First-principles data

compound	system	method	remark	result
H-covered Ge(111)	reaction GeH3SiH3(g) + H* → GeH3* + SiH4(g) (exchange with a surface group; the molecule's Ge atom gives one of its own H atoms to the leaving group, and takes the surface's) at a surface Ge atom, 1.25 nm² cell	ωB97M-V//r2SCAN+rVV10 with a CCSD(T) cluster correction	not checked against measurements	adsorption energy before reaction (negative if bound) -0.29 eV; E_rxn (separated products vs. separated reactants) -0.50 eV; pre-desorption reaction energy, from separated reactants to adsorbed products -0.67 eV; energy required to desorb the gaseous product 0.17 eV
Si(100)(2×1) with two H atoms per dimer (one on each Si)	etch step (*Si)2(*SiH)SiBr + Br2(g) → (*Si)2SiBr2 + *SiHBr (Br2 breaking the Si-Si dimer bond), A_cell = 1.18 nm²	r2SCAN+rVV10	not checked against measurements	reactant adsorption energy (negative if bound) -0.37 eV
dried amorphous SiO2, with strained, exposed Si and 1.4 free OH per nm²	reaction O-H* + WF6 → O-WF5* + HF (first ligand exchange), 1.45 nm² cell	r2SCAN+rVV10	not checked against measurements; may bind too strongly, as part of the slab is held; one patch of a glass that a learned potential made	reactant adsorption energy (negative if bound) -0.52 eV
TiN(111) surface with every next-layer N site occupied by NH	reaction N-TiBr3* + NH3 → N-TiBr2(NH2)* + HBr (co-reactant's ligand exchange; following N-H* + TiBr4 → N-TiBr3* + HBr; the grafted Ti is bonded to one N and two NH of the surface), in-plane supercell area 0.93 nm²	RPBE//r2SCAN+rVV10	not checked against measurements	adsorption energy before reaction (negative if bound) -0.31 eV; E_rxn (separated products vs. separated reactants) 0.89 eV; reaction energy from separated reactants to separated products, best site found 0.90 eV; pre-desorption reaction energy, from separated reactants to adsorbed products 1.14 eV; energy required to desorb the gaseous product -0.24 eV
(111) crystal plane of beta-phase PbF2, as a surface	ligand transfer F* + AlCl(CH3)2 → Cl* + AlF(CH3)2, which hands Cl to a top Pb atom (originally bonded to 7 F), 1.35 nm² slab cell	ωB97M-V//r2SCAN+rVV10	not checked against measurements	adsorption energy before reaction (negative if bound) -2.32 eV
H-passivated 4H-SiC(0001) surface with bilayer steps	reaction AlCH3(g) + H* → AlH(CH3)* (insertion in a surface bond) at a surface C atom at a step's edge, in-plane supercell area 2.62 nm²	ωB97M-V//r2SCAN+rVV10	not checked against measurements	adsorption energy before reaction (negative if bound) -0.28 eV; reaction energy ΔE, separated reactants → product -1.27 eV
ScF3(100) surface at a six-coordinate site	ligand transfer F* + SiCl2(CH3)2 → Cl* + SiFCl(CH3)2, which hands Cl to a top Sc atom (originally bonded to 6 F), 1.62 nm² slab cell	r2SCAN+rVV10	not checked against measurements	adsorption energy before reaction (negative if bound) -0.98 eV
fluorinated monoclinic HfO2(-111) surface at a F coverage of 18.3 nm⁻²	ligand transfer F* + SnCl2 → Cl* + SnFCl, which hands Cl to a top Hf atom (originally bonded to 5 F and 3 O), 1.31 nm² slab cell	rev-vdW-DF2//r2SCAN+rVV10	not checked against measurements; the starting site has a lower form; the surface is metastable, as it has a lower form	adsorption energy before reaction (negative if bound) -0.86 eV; reaction energy ΔE = E(separated products) − E(separated reactants), lowest-energy surface structure found 0.65 eV
β-Si3N4(0001) with 6.0 F and 6.0 NH per nm²	etch step (*N)2SiF2 + Cl(g) → (*N)SiClF2 + *N• (Cl• breaking the Si-N back bond, from the Si side; once the site has reacted with 1 HF; the site also has a dative bond to *NH2), 1.50 nm² cell	HSE06-D3(BJ)//r2SCAN+rVV10	not checked against measurements; the gas has taken charge in one state, which semilocal DFT tends to put too low; without the halogen atom's spin-orbit coupling	adsorption energy before reaction (negative if bound) -0.11 eV
hydroxylated β-Ga2O3(010), with 5.8 terminal OH and 5.8 bridging OH per nm²	reaction O-GaEt2* + N2O → O-GaEt(OEt)* + N2 (oxidant's insertion; following O-H* + GaEt3 → O-GaEt2* + C2H6; the grafted Ga is bonded to one O and one OH of the surface), 1.37 nm² cell	rev-vdW-DF2//r2SCAN+rVV10	not checked against measurements	adsorption energy before reaction (negative if bound) -0.30 eV; E_rxn (separated products vs. separated reactants) -3.05 eV; reaction energy from separated reactants to separated products, best site found -3.43 eV; pre-desorption reaction energy, from separated reactants to adsorbed products -3.21 eV; energy required to desorb the gaseous product 0.16 eV
(100) crystal plane of beta-phase ZrF4, as a surface	ligand transfer F* + SOCl2 → Cl* + SOFCl, which hands Cl to a top Zr atom (originally bonded to 6 F), 1.54 nm² slab cell	HSE06-D3(BJ)//r2SCAN+rVV10	not checked against measurements	adsorption energy before reaction (negative if bound) -1.03 eV; reaction energy at infinite separation of both reactants and products 0.16 eV; energy of the adsorbed product state with respect to the separated reactants -0.13 eV; E_des(product) 0.29 eV
Si2N2O (amorphous, surface groups per nm²: 1.7 NH2, 3.4 OH, 3.4 NH)	etch step (*NH)2(*O)Si(OH) + HF(g) → (*NH)2SiF(OH) + *OH (HF breaking the Si-O back bond, with a neighbouring group of the surface as the proton's relay), Si site with initial bond lengths Si-O 1.62, 1.66 Å and Si-N 1.70, 1.73 Å, breaking the 1.66 Å bond, 1.18 nm² cell	r2SCAN+rVV10	not checked against measurements; one patch of a glass that a learned potential made; one site of one small amorphous model; the surface is metastable, as it has a lower form	reactant adsorption energy (negative if bound) -0.87 eV
pristine Cu(100) surface	reaction H2 → H* + H* (dissociative adsorption), in-plane supercell area 1.01 nm²	RPBE//r2SCAN+rVV10	not checked against measurements	adsorption energy before reaction (negative if bound) 0.26 eV; reaction energy ΔE, separated reactants → product -0.10 eV
bare α-MoO3(010)	ligand transfer O* + POCl3 → O-POCl2* + Cl*, which hands Cl to a top Mo atom (originally bonded to 6 O), 1.29 nm² cell	RPBE//r2SCAN+rVV10	not checked against measurements; the slab may be too thin	adsorption energy before reaction (negative if bound) 0.35 eV; ΔE_rxn (separated reactants → product) 1.56 eV
(0001) LaF3	ligand transfer F* + SiI4 → I* + SiFI3, which hands I to a top La atom (originally bonded to 9 F), 1.33 nm² slab cell	r2SCAN+rVV10	not checked against measurements	adsorption energy before reaction (negative if bound) -0.78 eV
hydroxylated α-Al2O3(0001), with 15.3 bridging OH per nm²	reaction O-WF5* + H2O → O-WF4(OH)* + HF (co-reactant's ligand exchange; following O-H* + WF6 → O-WF5* + HF; the grafted W is bonded to one O of the surface), A_cell = 1.37 nm²	HSE06-D3(BJ)//r2SCAN+rVV10	not checked against measurements	reactant adsorption energy (negative if bound) -0.66 eV; overall reaction energy at the most favourable site found (isolated reactants → isolated products) -0.07 eV